{"compound": "F-terminated amorphous HfO₂ (6.7 F nm⁻²)", "system": "surface Hf atom (bonded to 3 O and 3 F, and to C of the adsorbate; 2.7 Å below the adsorbate-free surface's top heavy atom) beside intact adsorbed CO, coverage = 0.84/nm2", "method": "r²SCAN+rVV10", "remark": "one small patch, and a learned potential made the glass; the surface is metastable, as it has a lower form", "shortest Hf-O bond distance [angstrom]": 1.95, "maximum bond distance r_max(Hf–O) [angstrom]": 2.03, "shortest Hf-F bond distance [angstrom]": 2.20, "maximum bond distance r_max(Hf–F) [angstrom]": 2.25, "r(Hf_surf–C_ads) [angstrom]": 2.54}
{"compound": "zinc monoxide (ZnO)", "system": "Ag_Zn–S_O center, charge 0, nearly C3v symmetry, local vibrational mode: the 3rd highest of 3, in a phonon gap", "method": "PBEsol at r²SCAN's lattice", "remark": "its lab check passed, but had no case like this", "ν_harm [cm^-1]": 337}
{"compound": "reaction Ni(CH2CHCH2)Cp(g) + 3 SiH3N(CH3)2(g) → NiSi2(s) + CpH(g) + SiH3CH2CHCH2(g) + 3 HN(CH3)2(g) + H2(g)", "method": "optB88-vdW//rev-vdW-DF2", "remark": "this method missed its lab check, putting depositions too far uphill", "reaction energy (electronic) [eV]": -1.03, "free energy change of the reaction at 200 °C, 1 bar of each gas [eV]": -2.01, "free energy change of the reaction at 300 °C, 1 bar of each gas [eV]": -2.26, "free energy change of the reaction at 400 °C, 1 bar of each gas [eV]": -2.50}
{"compound": "gaseous As(OMe)3", "system": "name: trimethoxyarsine", "method": "binary-encounter-Bethe (BEB) theory on G0W0 levels//ωB97X-D3(BJ)", "remark": "not checked against measurements", "total electron-impact ionization cross section Q_ion(70 eV) [Å²]": 17.8, "total electron-impact ionization cross section Q_ion(100 eV) [Å²]": 17.7, "total electron-impact ionization cross section Q_ion(200 eV) [Å²]": 14.4, "total electron-impact ionization cross section Q_ion(500 eV) [Å²]": 8.63, "total electron-impact ionization cross section Q_ion(1000 eV) [Å²]": 5.27}
{"compound": "wurtzite GaN", "space_group": "P63mc", "system": "Bi on Ga's site, charge +2, no free-carrier scattering, 1e20 defects/cm³", "method": "PBEsol (partly with r²SCAN force constants) + T-matrix and Boltzmann transport", "remark": "the same calculation in r2SCAN missed its lab check on dopants that give free carriers; the defect's scattering is probably a little low; from a small supercell, whose images affect the defect strongly", "average phonon-defect scattering rate at 1 THz [ns⁻¹]": 0.29, "average phonon-defect scattering rate at 1.5 THz [ns⁻¹]": 2.1, "average phonon-defect scattering rate at 2 THz [ns⁻¹]": 13, "average phonon-defect scattering rate at 3 THz [ns⁻¹]": 210, "average phonon-defect scattering rate at 4 THz [ns⁻¹]": 56, "average phonon-defect scattering rate at 6 THz [ns⁻¹]": 49}
{"compound": "reaction Rh(cod)(Cp)* → Rh(Cp)* + cod* on Rh(111) precovered with 5.1 H per nm²", "system": "1.57 nm² cell, cod: 1,5-cyclooctadiene", "method": "optB88-vdW//rev-vdW-DF2", "remark": "the same calculation in rev-vdW-DF2 missed its lab check on clean surfaces' barriers; DFT didn't follow the whole path; the clean surface's value is doubtful", "TS energy shift, covered minus clean surface, gas-referenced [eV]": -0.03}
{"compound": "Pt", "space_group": "Fm-3m", "system": "solute Fe on the (111) surface, unreconstructed, with the B step (close-packed, with a triangular microfacet), on the vicinal (332) surface with terraces 12.8 Å wide, one Fe per 8.3 Å of step, with Fe in place of a top-layer Pt atom in the terrace's middle", "method": "PBEsol", "Fe magnetic moment [μ_B]": 3.2}
{"compound": "amorphous SiO₂ with 4.1 OH/nm²", "system": "band of the twist of CH2 bonded to C and N (mixed with the wag of CH2 bonded to C and N; one mode per cell) at the reacting site after the step (O)2Hf(NEtMe)2* + H2O → (O)2Hf(NEtMe)(OH)* + HNEtMe (earlier: Hf(NEtMe)4 binds at O-H and loses NEtMe as HNEtMe, then the grafted group loses NEtMe as HNEtMe to another O-H), simulation cell of 1.5 nm²", "method": "r²SCAN+rVV10", "remark": "such values missed their lab check in r2SCAN+rVV10; one small patch, and a learned potential made the glass; the product may have lower forms", "ν̃_harm [cm^-1]": 1338}
{"compound": "Cl_ad on free-standing 1L 2H-WS₂ at ε_biax = −2%", "method": "HSE06", "remark": "a charge is only barely stable; such values missed their lab check", "transition level ε(+/0) measured from the VBM [eV]": 0.10, "transition level ε(+/0) measured down from the CBM [eV]": 2.45, "defect level ε(+1/0) with respect to the vacuum level [eV]": -5.93}
{"compound": "Ti diffusion along the Σ13 (431)[-111] symmetric tilt grain boundary in bcc Mo", "method": "PBEsol", "remark": "the same calculation in r2SCAN missed its lab check", "ΔE_sub of Ti relative to the most stable Ti state there [eV]": 0.00, "energy of the Ti_Mo–V_Mo pair relative to the most stable Ti state there [eV]": 1.64, "E(Ti interstitial or interstitialcy) − E(most stable Ti state there) [eV]": 2.19}
{"compound": "clean (111) surface of aluminum", "system": "Hf atom (bonded to 3 N and 5 C) of intact adsorbed HfCp(NMe2)3, coverage = 0.91/nm2", "method": "r²SCAN ΔSCF on r²SCAN+rVV10 geometries", "remark": "not checked against measurements; the hole is probably overscreened in this small cell; a charge-transfer final state, so the main line may lie higher; less sure for a transition metal in a compound", "core-level Hf 4f7/2 binding-energy shift (relative to Hf bonded to 3 N and 5 C in gaseous HfCp(NMe2)3, after adding the adsorbate-free surface's work function) [eV]": 0.17, "final-state (screening) part of the Hf 4f7/2 shift (relative to Hf bonded to 3 N and 5 C in gaseous HfCp(NMe2)3, after adding the adsorbate-free surface's work function) [eV]": -1.88}
{"compound": "diamond(111) surface whose top C atoms each carry one H", "system": "ordered monolayer of the alkyne C6H10 (C-H* + R-C≡CH → C-CH=CHR*, R = butyl)", "method": "r²SCAN+rVV10 on rev-vdW-DF2 geometries", "remark": "this kind of calculation missed its lab check", "grafting density giving the lowest per-molecule energy (of 3.65, 4.56 and 5.21) [molecules/nm²]": 5.21}
{"compound": "bare (101) surface of anatase TiO₂", "system": "surface Ti atom (bonded to 5 O, and to N of the adsorbate; 0.7 Å below the adsorbate-free surface's top heavy atom) beside intact adsorbed NH3, coverage = 0.86/nm2", "method": "r²SCAN ΔSCF on r²SCAN+rVV10 geometries", "remark": "its calibration, in a metal, may not carry over; less sure for a transition metal in a compound", "Ti 2p3/2 core-level binding energy (CLBE, from the surface's pre-adsorption vacuum level, aligned to one measured peak) [eV]": 463.43}
{"compound": "interstitial O near the interface of Hf0.5Zr0.5O2/SiO2 on Si(001)", "system": "0.1 Å into the Si from interface 4, the lower (001) face of Si against SiO2, bonded to 2 Si at charge 0, bonded to 2 Si at charge -2", "method": "r2SCAN", "remark": "one site in one model; shallow levels aren't counted; the defect moves or rebonds away from this site", "stable charge state throughout the Si band gap [e]": 0.00}
{"compound": "copper (Cu)", "space_group": "Fm-3m", "system": "ordered substitutional alloy with Li occupying 1/16 of the Cu sites, neutral Cu₁₅Li cell with Im-3m symmetry, [110] tension, lateral contraction and shears free to relax", "method": "r2SCAN", "deformation energy ΔE at 1% strain in tension [meV atom⁻¹]": 0.5, "deformation energy ΔE at 2.5% strain in tension [meV atom⁻¹]": 2.8, "deformation energy ΔE at 5% strain in tension [meV atom⁻¹]": 9.5, "deformation energy ΔE at 6.2% strain in tension [meV atom⁻¹]": 13.6, "deformation energy ΔE at 7.5% strain in tension [meV atom⁻¹]": 17.9, "deformation energy ΔE at 8.1% strain in tension [meV atom⁻¹]": 20.0}
{"compound": "TiN(001)–amorphous Ta₂O₅–TiN(001) junction with O added at an areal density of 5.2 nm⁻²", "system": "Ta atom (bonded to 1 N at 1.88 Å and 4 O at 1.90 to 2.04 Å; bonded to the added N; 3.8 Å into the amorphous Ta2O5 from the electrode's outer plane) at N on O's site (2.0 Å into the amorphous Ta2O5 from the electrode's outer plane) in a stack", "method": "LAK ΔSCF on r²SCAN geometries", "remark": "atoms' shifts narrowly missed their lab check; one small model of the interface; the oxide's binding energies are probably too high", "Fermi-referenced Ta 4f binding energy of the solid minus the vacuum-referenced value for TaF₅ gas [eV]": -10.60}
{"compound": "InGaZnO₄ quenched into the amorphous state at 3 K ps⁻¹", "system": "O atom (neighbours Ga at 1.87 Å (which has 5 O), Ga at 1.89 Å (4 O), Zn at 2.00 Å (4 O), In at 2.24 Å (6 O)), non-defective cell, melt-quench realization 8, spectrum broadened by 1 eV, photon energies calibrated using the experimental ZnO peak", "method": "LAK with a full core hole on r²SCAN geometries", "remark": "such values missed their lab check; a learned potential made the glass", "oxygen K-edge photoabsorption onset (defined by σ reaching 0.25 Mb) [eV]": 532.98, "spectral centroid E_c of the oxygen K-edge absorption in the range 528 to 548 eV [eV]": 538.96, "position of the 1st of 2 absorption peaks at the O K edge [eV]": 535.3, "O K-edge photoabsorption peak location (no. 2 of 2) [eV]": 544.3}
{"compound": "rearranged form of amorphous Si3N4 with F and NH", "system": "recoil ejection of Si from the surface, kick along the outward normal to the Si atom, which has 4 Si-N bonds to the surface and lies 1.73 Å below the highest atom, 1.16 nm² cell at 0 K, one trajectory after a recoil of 18.44 eV", "method": "r²SCAN molecular dynamics", "remark": "a learned potential made the glass", "backward pull on the Si atom 51.32 fs into the trajectory [eV/Å]": 2.59, "backward pull on the Si atom 67.82 fs into the trajectory [eV/Å]": 1.44, "backward pull on the Si atom 90.32 fs into the trajectory [eV/Å]": 0.47}
{"compound": "NbOI₂-structured monolayer TaOF₂", "system": "structure relaxed starting from a polar configuration", "method": "r²SCAN+rVV10", "remark": "not checked against measurements; it has no polar well; another form is lower than the polar one", "length of the shortest Ta–O bond at the 6-coordinated Ta site [angstrom]": 1.91, "maximum Ta-O distance for Ta with 6 neighbors [angstrom]": 1.92, "length of the shortest Ta–F bond at the 6-coordinated Ta site [angstrom]": 2.08, "maximum Ta-F distance for Ta with 6 neighbors [angstrom]": 2.09}
{"compound": "amorphous Ga-Zn-O with Ga:Zn = 5:1", "system": "O atom (neighbours Ga at 1.85 Å (which has 4 O), Ga at 1.90 Å (4 O), Ga at 1.91 Å (5 O); 2.31 Å from the defect) at an O vacancy with one H 2.1 Å away (charge -1; as H on metal; the missing O was bonded to 3 Ga; the metals nearest to the vacant site are Ga at 1.5 Å, Ga at 1.7 Å, Ga at 2.5 Å, Ga at 3.5 Å and Zn at 3.5 Å)", "method": "r2SCAN", "remark": "such values missed their lab check; a learned potential made the glass; metals trap two of the electrons", "C_Q(¹⁷O) [MHz]": 4.87, "electric field gradient asymmetry parameter": 0.08}
{"compound": "splitting of the Si–Si bond of the Si model cluster Si(OH)₃-Si(OH)₃ on reaction with the HF₂⁻ anion under aqueous conditions", "system": "microsolvated by 3 extra waters, 1 mol/L etchant, associative route", "method": "ωB97M-V/C-PCM//B3LYP-D4", "remark": "this method missed its lab check", "Gibbs free energy of association of the separated reactants into the reactant complex at 25 °C [kJ/mol]": 13.2, "first transition-state free energy referenced to the reactants at infinite separation (silicon–fluorine bond formation, 25 °C) [kJ/mol]": 30.1, "relative Gibbs energy of intermediate 1 (adduct, 25 °C, separated reactants = 0) [kJ/mol]": 17.0, "Gibbs free energy of TS2 (Si–Si bond cleavage) relative to the separated reactants at 25 °C [kJ/mol]": 63.2, "Gibbs free energy of the second intermediate (bond cleaved, new group on the central atom) relative to the separated reactants at 25 °C [kJ/mol]": 25.1, "G_rel of the 3rd TS (H transfer, T = 25 °C, zero at separated reactants) [kJ/mol]": 32.9}
{"compound": "Ni(tmeda)Cl₂* + Al(CH₃)₃* → Ni(tmeda)Cl* + Al(CH₃)₃Cl* over Al-terminated Ni₂Al₃(10-11)", "system": "tmeda: tetramethylethylenediamine", "method": "r²SCAN+rVV10//rev-vdW-DF2", "remark": "the same calculation in rev-vdW-DF2 missed its lab check; only an estimate, as no saddle converged", "E_a relative to separately adsorbed reactants [eV]": 1.00}
{"compound": "shorted thin-film capacitor of wurtzite-structured Ga₀.₆₇Sc₀.₃₃N(0001) with Zr-terminated ZrN(111) as top and bottom electrodes", "system": "8 cation monolayers, zigzag cation ordering, rock-salt ZrN electrodes strained to the film's in-plane lattice, single-domain, planes counted in the direction of P", "method": "r²SCAN+rVV10", "remark": "not checked against measurements; an interface reacted", "g(E_F) for cation layer 7 [per eV per cation]": 0.083, "g(E_F) for cation layer 8 [per eV per cation]": 0.19}
{"compound": "amorphous In-Ga-Zn oxide (In:Ga:Zn = 2:1:3)", "system": "12 Ga atoms, defect-free, quenched sample 3", "method": "r2SCAN", "remark": "not checked against measurements; a learned potential made the glass", "Ga 1s XPS binding energy shift from the all-Ga average (initial-state approximation, mean of the 9 sites coordinated to 4 O) [eV]": 0.03, "Ga 1s XPS binding energy shift from the all-Ga average (initial-state approximation, mean of the 3 sites coordinated to 5 O) [eV]": -0.08}